| formula | space group | case | theory | principal ¹⁷O hyperfine value (smallest in size) [MHz] | principal ¹⁷O hyperfine value (middle in size) [MHz] | principal ¹⁷O hyperfine value (largest in size) [MHz] | core-polarization part of the isotropic ¹⁷O hyperfine coupling [MHz] |
|---|---|---|---|---|---|---|---|
| alpha-quartz SiO2 | P3221 | N on O's site next to P on Si's site, charge +1, spin 1/2, about C1 symmetry, nucleus: O with 1 P at 1.53 Å and 1 Si at 1.68 Å, 2.67 Å from the atom with the most spin | HSE06 | -0.58 | 2.31 | 3.11 | 0.43 |